Computed values

r2SCAN run on La2CrO2Se2 (P-1), at 300 K finished: third-order force as a percentage of the second-order force for classical thermal displacements = 17, 4ph percentage of the scattering rate of heat-carrying modes = 16, coherences' conductivity κ_C as a percentage of total lattice thermal conductivity = 4
r2SCAN+rVV10 run on ErCl3 (C2/m), at 300 K finished: third-order force as a percentage of the second-order force for classical thermal displacements = 21, 4ph percentage of the scattering rate of heat-carrying modes = 26, coherences' conductivity κ_C as a percentage of total lattice thermal conductivity = 10
r2SCAN run on MgIn2O4 (Imma), at 300 K finished: third-order force as a percentage of the second-order force for classical thermal displacements = 18, 4ph percentage of the scattering rate of heat-carrying modes = 3, coherences' conductivity κ_C as a percentage of total lattice thermal conductivity = 1
r2SCAN+rVV10 run on MgCdTe2 (R3m), at 300 K finished: third-order force as a percentage of the second-order force for classical thermal displacements = 24, 4ph percentage of the scattering rate of heat-carrying modes = 25, coherences' conductivity κ_C as a percentage of total lattice thermal conductivity = 1
r2SCAN run on ilmenite NaSbO3, at 300 K finished: third-order force as a percentage of the second-order force for classical thermal displacements = 14, 4ph percentage of the scattering rate of heat-carrying modes = 7, coherences' conductivity κ_C as a percentage of total lattice thermal conductivity = 2
r2SCAN+rVV10 run on BaInGeF (P4/nmm), at 300 K finished: third-order force as a percentage of the second-order force for classical thermal displacements = 22, 4ph percentage of the scattering rate of heat-carrying modes = 7, coherences' conductivity κ_C as a percentage of total lattice thermal conductivity = 3
r2SCAN run on half-Heusler ScPdBi (F-43m), at 600 K finished: third-order force as a percentage of the second-order force for classical thermal displacements = 25, 4ph percentage of the scattering rate of heat-carrying modes = 10, coherences' conductivity κ_C as a percentage of total lattice thermal conductivity = 1
r2SCAN+U run on Ag2NiMnO4 (P2/m), at 300 K finished: third-order force as a percentage of the second-order force for classical thermal displacements = 16, 4ph percentage of the scattering rate of heat-carrying modes = 18, coherences' conductivity κ_C as a percentage of total lattice thermal conductivity = 1
r2SCAN+rVV10 run on cubic GaSb, at 300 K finished: third-order force as a percentage of the second-order force for classical thermal displacements = 17, 4ph percentage of the scattering rate of heat-carrying modes = 22, coherences' conductivity κ_C as a percentage of total lattice thermal conductivity = 0.00
r2SCAN run on RbNa2AuO2 (Pnnm), at 300 K finished: third-order force as a percentage of the second-order force for classical thermal displacements = 25, 4ph percentage of the scattering rate of heat-carrying modes = 15, coherences' conductivity κ_C as a percentage of total lattice thermal conductivity = 9
r2SCAN run on Ni4Ge3Si (P21/m), at 600 K finished: third-order force as a percentage of the second-order force for classical thermal displacements = 28, 4ph percentage of the scattering rate of heat-carrying modes = 8, coherences' conductivity κ_C as a percentage of total lattice thermal conductivity = 13
r2SCAN run on Ca2HfTiO6 (P21/c), at 600 K finished: third-order force as a percentage of the second-order force for classical thermal displacements = 21, 4ph percentage of the scattering rate of heat-carrying modes = 14, coherences' conductivity κ_C as a percentage of total lattice thermal conductivity = 36
r2SCAN+rVV10 run on CsGdSiS4 (P212121), at 300 K finished: third-order force as a percentage of the second-order force for classical thermal displacements = 17, 4ph percentage of the scattering rate of heat-carrying modes = 10, coherences' conductivity κ_C as a percentage of total lattice thermal conductivity = 10
r2SCAN run on BaSi2 (P4332), at 300 K finished: third-order force as a percentage of the second-order force for classical thermal displacements = 22, 4ph percentage of the scattering rate of heat-carrying modes = 5, coherences' conductivity κ_C as a percentage of total lattice thermal conductivity = 4
r2SCAN run on Ca3BiO3Cl3 (Pnma), at 300 K finished: third-order force as a percentage of the second-order force for classical thermal displacements = 18, 4ph percentage of the scattering rate of heat-carrying modes = 26, coherences' conductivity κ_C as a percentage of total lattice thermal conductivity = 47
r2SCAN+rVV10 run on AuS (C2/m), at 300 K finished: third-order force as a percentage of the second-order force for classical thermal displacements = 17, 4ph percentage of the scattering rate of heat-carrying modes = 20, coherences' conductivity κ_C as a percentage of total lattice thermal conductivity = 1
r2SCAN run on CaMoO4 (I41/amd), at 300 K finished: third-order force as a percentage of the second-order force for classical thermal displacements = 14, 4ph percentage of the scattering rate of heat-carrying modes = 19, coherences' conductivity κ_C as a percentage of total lattice thermal conductivity = 16
r2SCAN run on Gd2OSeF2 (P63/m), at 300 K finished: third-order force as a percentage of the second-order force for classical thermal displacements = 15, 4ph percentage of the scattering rate of heat-carrying modes = 5, coherences' conductivity κ_C as a percentage of total lattice thermal conductivity = 11
r2SCAN run on Al4As2O9 (Pbam), at 600 K finished: third-order force as a percentage of the second-order force for classical thermal displacements = 18, 4ph percentage of the scattering rate of heat-carrying modes = 6, coherences' conductivity κ_C as a percentage of total lattice thermal conductivity = 11
r2SCAN run on BaZnOS (Cmcm), at 600 K finished: third-order force as a percentage of the second-order force for classical thermal displacements = 29, 4ph percentage of the scattering rate of heat-carrying modes = 17, coherences' conductivity κ_C as a percentage of total lattice thermal conductivity = 14
r2SCAN run on BaSnSi3O9 (P-6c2), at 300 K finished: third-order force as a percentage of the second-order force for classical thermal displacements = 13, 4ph percentage of the scattering rate of heat-carrying modes = 7, coherences' conductivity κ_C as a percentage of total lattice thermal conductivity = 11
r2SCAN+rVV10 run on InGeSe3 (P-31m), at 600 K finished: third-order force as a percentage of the second-order force for classical thermal displacements = 25, 4ph percentage of the scattering rate of heat-carrying modes = 11, coherences' conductivity κ_C as a percentage of total lattice thermal conductivity = 10
r2SCAN run on YSc(BO3)2 (R-3), at 300 K finished: third-order force as a percentage of the second-order force for classical thermal displacements = 14, 4ph percentage of the scattering rate of heat-carrying modes = 4, coherences' conductivity κ_C as a percentage of total lattice thermal conductivity = 4
r2SCAN run on Zr2Pd2InBi (I-42d), at 600 K finished: third-order force as a percentage of the second-order force for classical thermal displacements = 21, 4ph percentage of the scattering rate of heat-carrying modes = 6, coherences' conductivity κ_C as a percentage of total lattice thermal conductivity = 5